Computed values

CCSD(T)//ωB97X-D3(BJ) run on gas-phase dissociation TeCl(SMe) → Te(SMe) + Cl (remark: not checked against measurements) finished: bond dissociation energy D_0 = 2.58 eV
PBE0-D3(BJ)//ωB97X-D3(BJ) run on gas-phase dissociation GaMe2(iBu) → GaMe2 + iBu (remark: not checked against measurements) finished: bond dissociation energy D_0 = 2.97 eV
B2GP-PLYP-D3(BJ)//ωB97X-D3(BJ) run on gas-phase dissociation InMe2(PH3) → InMe2 + PH3 (remark: not checked against measurements) finished: bond dissociation energy D_0 = 0.26 eV
r2SCAN-D4//ωB97X-D3(BJ) run on reaction GaHFCl(g) → GaFCl(g) + H(g) (remark: not checked against measurements) finished: bond dissociation energy D_0 = 3.22 eV
B2GP-PLYP-D3(BJ)//ωB97X-D3(BJ) run on gas-phase dissociation ScCl2(NEtMe) → ScCl2 + NEtMe (remark: not checked against measurements) finished: bond dissociation energy D_0 = 4.09 eV
PBE0-D3(BJ)//ωB97X-D3(BJ) run on reaction TaFCl(g) → TaF(g) + Cl(g) (remark: not checked against measurements; a ground state's spin is unsure) finished: bond dissociation energy D_0 = 5.17 eV
ωB97M-V//ωB97X-D3(BJ) run on gas-phase dissociation Si(NMe2)(OMe)3 → Si(NMe2)(OMe)2 + OCH3 (remark: not checked against measurements) finished: bond dissociation energy D_0 = 5.29 eV
r2SCAN-D4//ωB97X-D3(BJ) run on the gas-phase dissociation ReO3Cl → ReO2Cl + O (remark: not checked against measurements) finished: bond dissociation energy D_0 = 6.40 eV
ωB97M-V//ωB97X-D3(BJ) run on the gas-phase dissociation FeCl(CO) → Fe(CO) + Cl (remark: not checked against measurements; a ground state's spin is unsure) finished: bond dissociation energy D_0 = 4.98 eV
r2SCAN-D4//ωB97X-D3(BJ) run on the gas-phase dissociation SiH2(OtBu) → SiH(OtBu) + H (remark: not checked against measurements) finished: bond dissociation energy D_0 = 2.56 eV
B2GP-PLYP-D3(BJ)//ωB97X-D3(BJ) run on reaction MnI(CO)2(g) → Mn(CO)2(g) + I(g) (remark: not checked against measurements; spin-contaminated) finished: bond dissociation energy D_0 = 2.72 eV
ωB97M-V//ωB97X-D3(BJ) run on gas-phase dissociation AlH3(NHMe2) → AlH3 + HNMe2 (remark: not checked against measurements) finished: bond dissociation energy D_0 = 1.34 eV
PBE0-D3(BJ)//ωB97X-D3(BJ) run on reaction SiCl(OH)(g) → Si(OH)(g) + Cl(g) (remark: not checked against measurements) finished: bond dissociation energy D_0 = 4.59 eV
B2GP-PLYP-D3(BJ)//ωB97X-D3(BJ) run on gas-phase dissociation GaCl(NEt2) → Ga(NEt2) + Cl (remark: not checked against measurements) finished: bond dissociation energy D_0 = 2.47 eV
ωB97M-V//ωB97X-D3(BJ) run on the gas-phase dissociation InCl3(PH3) → InCl3 + PH3 (remark: not checked against measurements) finished: bond dissociation energy D_0 = 0.67 eV
CCSD(T)//ωB97X-D3(BJ) run on gas-phase dissociation AsHPh → AsPh + H (remark: not checked against measurements) finished: bond dissociation energy D_0 = 2.89 eV
ωB97M-V//ωB97X-D3(BJ) run on reaction LaCl3(C2H4)(g) → LaCl2(C2H4)(g) + Cl(g) (remark: not checked against measurements) finished: bond dissociation energy D_0 = 4.82 eV
B2GP-PLYP-D3(BJ)//ωB97X-D3(BJ) run on the gas-phase dissociation ScMe2(OH) → ScMe(OH) + CH3 (remark: not checked against measurements) finished: bond dissociation energy D_0 = 2.90 eV
PBE0-D3(BJ)//ωB97X-D3(BJ) run on the gas-phase dissociation MoCl(PMe3) → Mo(PMe3) + Cl (remark: not checked against measurements; a ground state's spin is unsure) finished: bond dissociation energy D_0 = 5.00 eV
ωB97M-V//ωB97X-D3(BJ) run on gas-phase dissociation MoO2Cl2(NMe3) → MoO2Cl2 + NMe3 (remark: not checked against measurements) finished: bond dissociation energy D_0 = 0.89 eV
ωB97M-V//ωB97X-D3(BJ) run on gas-phase dissociation MoCl5(NMe3) → MoCl4(NMe3) + Cl (remark: not checked against measurements) finished: bond dissociation energy D_0 = 1.37 eV
ωB97M-V//ωB97X-D3(BJ) run on bond scission in a free SiH(NH2)3 molecule to form SiH(NH2)2 and NH2 (remark: not checked against measurements) finished: bond dissociation energy D_0 = 4.79 eV
PBE0-D3(BJ)//ωB97X-D3(BJ) run on gas-phase dissociation InEt2(hmds) → InEt2 + hmds, hmds: bis(trimethylsilyl)amido (remark: not checked against measurements) finished: bond dissociation energy D_0 = 3.50 eV